First-principles data

a-HfO<sub>2</sub> on a-Al<sub>2</sub>O<sub>3</sub>, O atom (bonded to 4 Al at 1.81 to 2.11 Å; 3.9 Å into the amorphous Al2O3 from the interface) in a stack; r2SCAN ΔSCF on HSE06 geometries (remark: atoms' shifts narrowly missed their lab check; one small model of the interface); ΔBE(O 1s) vs. the amorphous Al<sub>2</sub>O<sub>3</sub> interior mean 0.59 eV
amorphous In-Ga-O with In:Ga = 2:1, O atom (of a hydroxyl; neighbours In at 2.11 Å (which has 6 O), In at 2.14 Å (6 O), In at 2.35 Å (6 O); H at 0.975 Å; 0.97 Å from the defect) at interstitial H (charge -1; as a hydroxyl; nearest metals In at 2.4 Å, In at 2.5 Å, In at 2.5 Å, In at 2.6 Å and Ga at 3.0 Å); r2SCAN ΔSCF (remark: a learned potential made the glass; metals trap two of the electrons, and in HSE06 such forms are almost never as stable as charge +1; includes a lasting rearrangement of the glass; without the cell's charged background, about 0.2 eV higher per unit of positive charge); O 1s XPS binding energy shift vs. the mean over O atoms in the defect-free film 1.35 eV
Si(001)–HfO<sub>2</sub> interface, O atom (bonded to 1 Si at 1.64 Å and 1 Hf at 2.07 Å with an angle of 136°; 4.1 Å from the defect's centre; 0.9 Å into the amorphous HfO2 from the interface) at a Si dangling bond (backed by two Si and one O) with added OH (charge 0; 0.4 Å into the amorphous HfO2 from the interface) in a stack; PBEsol ΔSCF on HSE06 geometries (remark: atoms' shifts narrowly missed their lab check; one small model of the interface); O 1s chemical shift relative to the same atom in the absence of the defect -0.36 eV; initial-state O 1s binding energy shift relative to the same atom in the defect-free structure -0.36 eV; core-hole screening contribution to the O 1s shift with respect to the same atom in the absence of the defect 0.00 eV
amorphous In-Ga-O with In:Ga = 1:2, O atom (neighbours Ga at 1.83 Å (which has 4 O), Ga at 1.90 Å (3 O), In at 2.11 Å (5 O); 2.42 Å from the defect) at an O vacancy holding one H (charge +1; as H on metal; the missing O was bonded to 1 In and 2 Ga; nearest metals Ga at 1.7 Å, In at 2.2 Å, Ga at 2.4 Å, In at 3.2 Å and Ga at 3.6 Å); LAK ΔSCF on r2SCAN geometries (remark: not checked against measurements; a learned potential made the glass; without the cell's charged background, about 0.2 eV higher per unit of positive charge); O 1s XPS binding energy shift vs. the mean over O atoms in the defect-free film 0.84 eV